Calculated properties

r2SCAN run on CoPdAl2 (P4/mmm) finished: interband ε2 (0.5 eV) = 15, interband ε2 (0.75 eV) = 11, interband ε2 (1 eV) = 10, interband ε2 (1.25 eV) = 8.7, interband ε2 (1.5 eV) = 6.3, interband ε2 (2 eV) = 7.1
r2SCAN run on HfIrZn11 (C2/m) finished: interband ε2 (0.5 eV) = 97, interband ε2 (0.75 eV) = 67, interband ε2 (1 eV) = 47, interband ε2 (1.25 eV) = 34, interband ε2 (1.5 eV) = 28, interband ε2 (2 eV) = 19
r2SCAN run on YNi4P2 (R-3m) finished: interband ε2 (3 eV) = 9.2, interband ε2 (5 eV) = 7.8
r2SCAN run on AgAu3Zn5 (P63/mcm) finished: interband ε2 (3 eV) = 7.7, interband ε2 (5 eV) = 3.1
r2SCAN run on VW2Al (Ama2) finished: interband ε2 (0.5 eV) = 84, interband ε2 (0.75 eV) = 61, interband ε2 (1 eV) = 49, interband ε2 (1.25 eV) = 42, interband ε2 (1.5 eV) = 38, interband ε2 (2 eV) = 28
r2SCAN run on Co2IrSb6 (P-31m) finished: interband ε2 (0.5 eV) = 53, interband ε2 (0.75 eV) = 38, interband ε2 (1 eV) = 18, interband ε2 (1.25 eV) = 13, interband ε2 (1.5 eV) = 17, interband ε2 (2 eV) = 22
r2SCAN run on Mg3RhBi (Pm) finished: interband ε2 (0.5 eV) = 50, interband ε2 (0.75 eV) = 43, interband ε2 (1 eV) = 40, interband ε2 (1.25 eV) = 29, interband ε2 (1.5 eV) = 25, interband ε2 (2 eV) = 19
r2SCAN run on Pd3Au4Zn2 (Immm) finished: interband ε2 (0.5 eV) = 54, interband ε2 (0.75 eV) = 28, interband ε2 (1 eV) = 20, interband ε2 (1.25 eV) = 17, interband ε2 (1.5 eV) = 16, interband ε2 (2 eV) = 13
r2SCAN run on Ca2MgCu4 (I4/mcm) finished: interband ε2 (0.5 eV) = 130, interband ε2 (0.75 eV) = 57, interband ε2 (1 eV) = 25, interband ε2 (1.25 eV) = 13, interband ε2 (1.5 eV) = 9.0, interband ε2 (2 eV) = 9.2
r2SCAN run on Cu3Ag (P21/m) finished: interband ε2 (3 eV) = 6.3, interband ε2 (5 eV) = 4.6
r2SCAN run on Rb3Li2ZnF9 (P-3m1) finished: interband ε2 (0.5 eV) = 11, interband ε2 (0.75 eV) = 4.5, interband ε2 (1 eV) = 2.4, interband ε2 (1.25 eV) = 3.5, interband ε2 (1.5 eV) = 0.78, interband ε2 (2 eV) = 0.06
r2SCAN run on Pd3AuB (Pm-3m) finished: interband ε2 (3 eV) = 7.1, interband ε2 (5 eV) = 5.0
r2SCAN run on CaCoSi2 (P21/m) finished: interband ε2 (3 eV) = 11, interband ε2 (5 eV) = 7.7
r2SCAN run on Sc2Cu3Si (P63/mmc) finished: interband ε2 (0.5 eV) = 61, interband ε2 (0.75 eV) = 68, interband ε2 (1 eV) = 36, interband ε2 (1.25 eV) = 25, interband ε2 (1.5 eV) = 20, interband ε2 (2 eV) = 21
r2SCAN run on LaNiRh2Ga4 (R-3m) finished: interband ε2 (3 eV) = 11, interband ε2 (5 eV) = 7.3
r2SCAN+rVV10 run on Au3Sn2Sb2 (C2/m) finished: interband ε2 (3 eV) = 12, interband ε2 (5 eV) = 4.6